Calculated properties

formula & space group & case & functional & result \\
\hline
Lu2ZnIn & P4/mmm & - & HSE06 & DOS within ~0.4 eV of E$_{F}$ 0.472 states/eV per atom; highest phonon frequency at q = 0 for the cell used in the calculation 156.0 cm-1 \\
ruthenium cobalt nickel silicide (RuCo$_{2}$NiSi$_{8}$) & P4/mmm & biaxially strained by +2% in the (001) plane & BLYP & DOS within ~0.4 eV of E$_{F}$ 0.388 states/eV per atom \\
praseodymium cobalt copper boride (Pr$_{2}$CoCu$_{3}$B$_{4}$) & C222 & - & HSE12s & DOS within ~0.4 eV of E$_{F}$ 0.377 states/eV per atom; spin polarization near E$_{F}$ 22.28 %; largest local magnetic moment (spin contribution) 1.981 μB \\
Nb3Pd & Pm-3n & - & HSE06 & DOS within ~0.4 eV of E$_{F}$ 0.760 states/eV per atom \\
Hf3TaS6TeSe & Cm & - & optB88-vdW & DOS within ~0.4 eV of E$_{F}$ 0.353 states/eV per atom; mixing energy relative to Hf$_{3}$TaS$_{6}$Se$_{2}$ and Hf$_{3}$TaS$_{6}$Te$_{2}$ in the C2/m structure 2.394 meV per atom \\
ordered CGe$_{3.5}$Si$_{1.5}$ & P3m1 & - & r2SCAN & DOS within ~0.4 eV of E$_{F}$ 0.110 states/eV per atom \\
tantalum niobium sulfide (TaNb$_{5}$S$_{6}$) & P-31m & - & TM & DOS within ~0.4 eV of E$_{F}$ 0.610 states/eV per atom \\
titanium vanadium carbide (Ti$_{7}$VC$_{4}$) & R3m & - & optB88-vdW & DOS within ~0.4 eV of E$_{F}$ 0.670 states/eV per atom \\
Al3InPAs3 & Cm & - & HSE06 & DOS within ~0.4 eV of E$_{F}$ 0.305 states/eV per atom; mixing energy relative to In$_{4}$PAs$_{3}$ and Al$_{4}$PAs$_{3}$ in the C2/m structure 20.68 meV per atom \\
infinite-layer LaNiO$_{2}$ & - & - & GAM & DOS within ~0.4 eV of E$_{F}$ 0.350 states/eV per atom; largest local magnetic moment (spin contribution) 0.047 μB \\
ZrVRu2 & P4/mmm & - & HISS & DOS within ~0.4 eV of E$_{F}$ 0.389 states/eV per atom; spin polarization near E$_{F}$ 63.07 %; highest phonon frequency at q = 0 for the cell used in the calculation 272.6 cm-1; largest local magnetic moment (spin contribution) 1.993 μB; mixing energy relative to VRu and ZrRu in the Pm-3m structure -40.81 meV per atom \\
hafnium zirconium titanium nitride (Hf$_{2}$ZrTi$_{3}$N$_{6}$) & C2/m & - & r2SCAN & DOS within ~0.4 eV of E$_{F}$ 0.386 states/eV per atom \\